Computed values

crystal  symmetry  system  method  K_0 [GPa]  experiment
PbSe  Fm-3m  on the lattice of PbS  optB88-vdW  77  unstrained PbSe (Fm-3m): bulk modulus = 54.1 GPa (298 K)
HfZrMoN3  P3m1  -  SevenNet-0 (machine-learned potential)  210  -
HgCdSeTe  R3m  -  DFT-PBE  38  -
Mg2Cu3O5  Imm2  -  MACE-MPA-0 (machine-learned potential)  117  -
Mg3S2Se  P3m1  under 3 GPa pressure  DFT-PBEsol  66  -
2H-WTe2  P63/mmc  -  rVV10  41  -
RhAl2  P4/mmm  -  DFT-PBEsol  138  -
GaAlSb2  P3m1  -  DFT-PBEsol  53  -
Y2PdInSn4  P4/mmm  -  PET-OMat-S (machine-learned potential)  65  -
In3PAs2  I-4m2  -  GFN1-xTB (tight binding)  57  -
RuTi  Pm-3m  -  DFT-PBEsol  238  -
Ga2AlP3  P3m1  -  DFT-PBEsol  85  -
InAlAs2  P3m1  -  PET-OMat-S (machine-learned potential)  55  -
Ge4Si  R-3m  -  PET-OMat-S (machine-learned potential)  61  -
HgZnS2  P63mc  -  PET-OMAD-S (machine-learned potential)  65  -
bcc Mo  -  -  SevenNet-l3i5 (machine-learned potential)  272  bulk modulus = 272.5 GPa (300 K)